[r²SCAN] RbCu2Sb2 in C2/m: volume = 26.4 Å³ per atom
[r²SCAN+rVV10] rhombohedral intermetallic MgRh3In3 in R-3m, No. 166: elongation of the equilibrium shape = 1.06, flatness of the equilibrium shape = 1, mean surface energy of the equilibrium shape = 1.495 J/m², formation energy of a 5 nm particle = -0.306 eV per atom, sphericity of the equilibrium shape = 0.93
[r²SCAN] Zr2C in R-3m: mean surface energy of the equilibrium shape = 1.87 J/m², flatness of the equilibrium shape = 1.32, elongation of the equilibrium shape = 1, formation energy of a 5 nm particle = -0.443 eV per atom
[r²SCAN] cubic Li3Nd3Mo2O12 (lithium neodymium molybdenum oxide) in Ia-3d, No. 230 (remark: 4f moments left out): magnetic moment = 0.00 μB per atom
[r²SCAN] rhombohedral intermetallic Co3Al4 in R-3m, No. 166, (0001) slab: surface energy = 1.84 J/m²
[r²SCANh] orthorhombic LaAsTe in Pnma, No. 62: magnetic moment = 0.00 μB per atom
[DD-RSH-CAM with spin-orbit coupling] orthorhombic Au2SiTeS2 in Fmmm, No. 69: theoretical band gap = 1.93 eV
[r²SCAN] tetragonal Pd6SnSb (palladium tin antimonide) in P4/mmm, No. 123: shear modulus = 53 GPa, Young's modulus = 144 GPa
[r²SCAN] tetragonal Ta2CoB2 (tantalum cobalt boride) in P4/mbm, No. 127: shear modulus = 184 GPa, Young's modulus = 452 GPa
[PBEsol+U+V (U and V by linear response)] monoclinic Ni2Co(PO4)2 in P2_1, No. 4, element: Ni: band gap by PBEsol+U+V = 4.58 eV
[r²SCAN] ThCoGa in P-62m: magnetic moment = 0.00 μB per atom
[r²SCAN] tetragonal intermetallic FePd4 in P4/mmm, No. 123: magnetic moment = 0.94 μB per atom
[r²SCAN] monoclinic Y5Te7 (yttrium telluride) in C2/m, No. 12: bulk modulus = 52 GPa
[r²SCANh] tetragonal Cu8TlAl27As18Se18 in P-4m2, No. 115: theoretical band gap with spin-orbit coupling = 1.42 eV, density = 4.29 g/cm³, energy above competing phases = 40 meV/atom
[r²SCAN+rVV10] Lu3Pd2Ga9 in Immm: formation energy = -0.66 eV per atom
[r²SCAN+rVV10] orthorhombic PaMnSi2 (protactinium manganese silicide) in Pnma, No. 62: bulk modulus = 128 GPa
[r²SCAN] tetragonal intermetallic CoNiAl2 in P4/mmm, No. 123, (102) slab: surface energy = 2.07 J/m²
[HSE06, as a correction to r²SCAN+rVV10] tetragonal Ag2ZnSiTe4 in I-42m, No. 121, (102) slab (remark: about 0.6 eV less on a face of like energy): ionisation energy by HSE06 = 5.22 eV, electron affinity by HSE06 at the most stable face = 4.12 eV
[r²SCAN+rVV10] CdSiAsP in I212121: volume = 22.3 Å³ per atom
[r²SCAN] SnB4O7 in Pmn21: electron effective mass = 0.68 electron masses
[RPBE] Y4AsSe3 in I4/mmm, (001) surface (remark: on the Y2AsSe side of (001), next to Y): energy of H2O's fragments side by side in RPBE = -1.00 eV
[r²SCAN] tetragonal FeNi15Sb4 (iron nickel antimonide) in P4/mmm, No. 123: formation energy = -0.09 eV per atom
[r²SCAN+rVV10] tetragonal intermetallic TaCu in P4/nmm, No. 129: volume = 14.8 Å³ per atom
[r²SCAN] orthorhombic intermetallic SrCd2 in Imma, No. 74, (011) slab: adsorption energy of whole H2 in r2SCAN = -0.06 eV
[r²SCAN] trigonal Mg2VO3 (magnesium vanadium oxide) in P-3m1, No. 164: magnetic moment = 0.00 μB per atom
[PBEsol] Ag8Al7HfTe16 in I-4: bulk modulus = 49 GPa
[r²SCAN] monoclinic Cs2K4Zn2O5 (cesium potassium zinc oxide) in C2/m, No. 12: volume = 21.0 Å³ per atom
[r²SCAN+rVV10] BiSc3S6 in P21/m: electrons' distance to the next band at their edge = 0.38 eV, holes' least distance to the next band, among the states near their edge = 0.07 eV, hole mass in the lightest direction = 0.58 mₑ, hole mass in the heaviest direction = 1.93 mₑ, distance from the holes' edge to the other spin's = 0.00 eV, holes' distance to the next band at their edge = 0.19 eV
[r²SCAN+rVV10] tetragonal In2SnS (indium tin sulfide) in I-42d, No. 122, (102) slab: surface energy = 0.57 J/m²
[r²SCAN] orthorhombic LaGaSe2 (lanthanum gallium selenide) in Cmcm, No. 63: volume = 27.6 Å³ per atom
[HSE06] CaY2Ge4O12 in P4/nbm: formation energy = -2.45 eV per atom
[r²SCAN] cubic W3Fe3C (tungsten iron carbide) in Fd-3m, No. 227: volume = 12.5 Å³ per atom